Calculations on BaFeRhAs2 (space group I-4m2) with r²SCAN + spin-orbit coupling yield a μ$_{orb}$ of Fe (spins ∥ c) of 0.042 μ_B and a μ$_{orb}$ of Rh (spins ∥ c) of 0.011 μ_B.

With r2SCAN, we obtain for orthorhombic Fe$_2$Pd$_3$Pt$_2$ (space group Cmmm, #65) an electric field gradient V$_{zz}$ at Pt of 6.68 ×10²¹ V/m² and a η of the EFG at Pt of 0.81.

With r2SCAN, we obtain for Au-197 Moessbauer spectrometry of hexagonal Au$_2$InAl$_2$ (space group P6$_3$/mmc, #194) a nuclear quadrupole splitting of Au of -1.14 mm/s, an electric field gradient V$_{zz}$ at Au of -10.7 ×10²¹ V/m² and a η of the EFG at Au of 0.00.

Calculations on Au-197 Moessbauer spectrometry of rhombohedral Ba$_6$RhPd$_2$Au (space group R3, #146) with r2SCAN yield a nuclear quadrupole splitting of Au of -0.83 mm/s, an electric field gradient V$_{zz}$ at Au of -7.80 ×10²¹ V/m² and a η of the EFG at Au of 0.00.

With r²SCAN + spin-orbit coupling, we obtain for tetragonal Ni$_6$PdAl (space group P4/mmm, #123) a magnetocrystalline anisotropy K of -0.035 MJ/m³ and an E$_{MAE}$ of -0.0033 meV per magnetic atom.

With r²SCAN + spin-orbit coupling, we obtain for monoclinic MnCu$_6$Zn (space group C2/m, #12) a magnetocrystalline anisotropy K of 0.073 MJ/m³ and an E$_{MAE}$ of 0.044 meV per magnetic atom.

With GW (G₀W₀@r²SCAN), we obtain for tetragonal CuAl$_3$P$_2$Se$_2$ (space group P-4m2, #115) a theoretical smallest direct band-gap energy E$_g$,dir of 2.16 eV, a theoretical band gap in the presence of spin-orbit coupling of 2.14 eV and a theoretical minimum vertical band gap in the presence of SOC of 2.14 eV.

Calculations on a vacancy on the oxygen sublattice in trigonal barium magnesium niobate (Ba$_3$MgNb$_2$O$_9$) (space group P-3m1, #164) (6i site at (0.17, 0.83, 0.67)) with r²SCAN with HSE06 band edges (remark: further charges may be stable) yield a (+2/+1) defect level below the bottom of the conduction band of 0.65 eV.

With r²SCAN+rVV10, we obtain for yttrium antimonide (100) on top of silica (001) [I-42d] (remark: this method failed a lab check: work of separation) a W$_{sep}$ of 0.41 J m-2.

Calculations on rhombohedral Sr$_2$Mn$_2$Ni$_{15}$ (space group R-3m, #166) with r²SCAN + spin-orbit coupling yield a magnetocrystalline anisotropy K of 1.73 MJ/m³, an E$_{MAE}$ of 0.16 meV per magnetic atom, an anisotropy field of 5.7 T, a magnetic hardness parameter √(K/(μ₀M_s²)) of 1.94 and a theoretical (BH)_max of 115 kJ/m³.

Calculations on Au-197 Moessbauer spectrometry of monoclinic Ag$_2$AuZn$_7$ (space group Cm, #8) with r2SCAN yield a nuclear quadrupole splitting of Au of 1.21 mm/s, an electric field gradient V$_{zz}$ at Au of 11.1 ×10²¹ V/m² and a η of the EFG at Au of 0.38.

With G₀W₀@HSE06, we obtain for tetragonal iron trigallide (FeGa$_3$) (space group P4$_2$/mnm, #136) (structure from r2SCAN relaxation) a theoretical smallest direct band-gap energy E$_g$,dir of 1.07 eV.

Calculations on orthorhombic HfCoB$_4$ (space group Cmmm, #65) with r²SCAN + spin-orbit coupling yield a m$_{orb}$(Co) for M ∥ b of 0.029 μ_B and a μ$_{orb}$ of Co (spins ∥ c) of 0.019 μ_B.

Calculations on tetragonal La$_2$IrPt$_3$Ga$_4$ (space group P-4m2, #115) with r2SCAN yield a magnitude of the Ir quadrupole coupling constant of 124 MHz and a highest NQR transition frequency for Ir of 62.0 MHz.

With r2SCAN, we obtain for Au-197 Moessbauer spectrometry of tetragonal AuSn$_3$ (space group I4/mmm, #139) a nuclear quadrupole splitting of Au of -2.65 mm/s, an electric field gradient V$_{zz}$ at Au of -25.0 ×10²¹ V/m² and a η of the EFG at Au of 0.00.

With r2SCAN, we obtain for tetragonal LaMg$_2$Ir$_2$ (space group I4/mmm, #139) an electric field gradient V$_{zz}$ at Ir of -6.66 ×10²¹ V/m², a η of the EFG at Ir of 0.00, a magnitude of the Ir quadrupole coupling constant of 131 MHz and a highest NQR transition frequency for Ir of 65.7 MHz.

With r²SCAN+rVV10, we obtain for Au-197 Moessbauer spectrometry of orthorhombic Cs$_2$AuCl (space group Cmcm, #63) a nuclear quadrupole splitting of Au of 2.02 mm/s, an electric field gradient V$_{zz}$ at Au of 18.5 ×10²¹ V/m² and a η of the EFG at Au of 0.41.

With r²SCAN + spin-orbit coupling, we obtain for Ni2Cu3 (space group R-3m) a magnetocrystalline anisotropy K of -0.99 MJ/m³ and an E$_{MAE}$ of -0.17 meV per magnetic atom.

With r²SCAN+U, we obtain for hexagonal cerium bromide (CeBr$_3$) (space group P6$_3$/m, #176) an rms vibrational amplitude of cerium in the c direction at 298 K of 0.093 angstrom, a square root of the mean-square displacement (MSD) of Ce along an axis normal to c at 298 K of 0.116 angstrom, an rms vibrational amplitude of bromine in the c direction at 298 K of 0.113 angstrom and a square root of the mean-square displacement (MSD) of Br along an axis normal to c at 298 K of 0.119 angstrom.

With r2SCAN, we obtain for NiRuRhIr (space group R3m) an electric field gradient V$_{zz}$ at Ir of 4.08 ×10²¹ V/m² and a η of the EFG at Ir of 0.00.

With r²SCAN+rVV10, we obtain for chalcopyrite lithium indium diselenide an rms atomic displacement of lithium per Cartesian direction at 298 K of 0.157 angstrom, an rms atomic displacement of indium per Cartesian direction at 298 K of 0.126 angstrom and an rms atomic displacement of selenium per Cartesian direction at 298 K of 0.126 angstrom.

With HSE06 + spin-orbit coupling, we obtain for mobile holes (h⁺) in monoclinic sodium cuprate(III) (NaCuO$_2$) (space group C2/m, #12) a thermoelectric power (TEP) at 600 K with doping of 1e+18 per cubic centimetre of 832 μV/K, a thermoelectric power (TEP) at 600 K with doping of 1e+19 per cubic centimetre of 634 μV/K, a thermoelectric power (TEP) at 600 K with doping of 1e+20 per cubic centimetre of 437 μV/K and a thermoelectric power (TEP) at 600 K with doping of 1e+21 per cubic centimetre of 252 μV/K.

Calculations on a chemically disordered alloy of Co$_{0.25}$Ru$_{0.75}$Si (space group P2$_1$3, #198) with r2SCAN yield a formation energy from the elements of -0.59 eV atom⁻¹.

Calculations on hexagonal La$_3$IrGa$_3$Si$_2$ (space group P-62m, #189) with r2SCAN yield a magnitude of the Ir quadrupole coupling constant of 74.8 MHz and a highest NQR transition frequency for Ir of 37.4 MHz.